DFT results

Task: estimate the PET-OMat-S (machine-learned potential) result for La2ScAg [I4/mmm].
Answer: elastic constant C44 27.70 GPa, Poisson's ratio (Hill average) 0.281, longitudinal speed of sound in a polycrystal 3.282 km/s, transverse speed of sound in a polycrystal 1.810 km/s and elastic Debye temperature 195.7 K